DFT results

| Formula | Symmetry | System | Method | Remark | Result |
|---|---|---|---|---|---|
| monoclinic PbHg$_2$Zn$_3$Se$_6$ | Cm | - | rev-vdW-DF2 | - | m$_e$* 0.27 m_e |
| Na3AsS4 | I-43m | Ge substituting for As, 1 in 4 | GGA-PBEsol | - | substitution energy 0.09 eV |
| trigonal HfTa$_2$C$_3$ | P$\bar{3}$m1 | point defect $\mathrm{V_{Ta}}^{0}$, 24-site supercell | LDA | - | electronic density of states near the Fermi level (within about 0.4 eV) 0.256 states/eV per atom |
| orthorhombic PdS$_2$ | - | freestanding sheet, 1 layer thick | rVV10 | - | cleavage energy 0.48 J/m2 |
| monoclinic ordered InAs$_{0.4}$Sb$_{0.6}$ | Cm | point defect $\mathrm{V_{In}}^{0}$ (site 5 of 5), 30-atom cell, μ$_i$ = μ$_i$(pure element) | LDA | doubtful: it includes the strain energy of another functional's geometry | energy of formation 2.87 eV |
| rhombohedral ordered SnS$_{1.5}$Te$_{0.5}$ | R$\bar{3}$m | - | GGA-PBEsol | - | bulk modulus K 38 GPa |
| (11$\bar{2}$0) trigonal MgZn$_2$Te$_3$ surface | P3m1 | 4.4 Å thin film | GGA-PBEsol | - | conduction band minimum below the vacuum level 3.04 eV |
| tetragonal TiNbN$_2$ | I4$_1$/amd | - | GGA-PBEsol | - | electronic density of states near the Fermi level (within about 0.2 eV) 0.452 states/eV per atom |